First-principles data

Formula & Space group & System & Functional & Result \\
\hline
δ′-Ti2N & I41/amd & (001) surface, 6.7 Å film & LDA & density of electronic states g(E) within roughly 0.2 eV on either side of the Fermi level 0.706 states/eV per atom \\
CeCu₂Ge₂ & I4/mmm & (100)-oriented surface, 4.2 Å thick layer & GGA-PBE & density of electronic states g(E) within roughly 0.2 eV on either side of the Fermi level 1.517 states/eV per atom; spin polarization P close to the Fermi level 75.76 %; maximum local spin moment 0.868 μ_B \\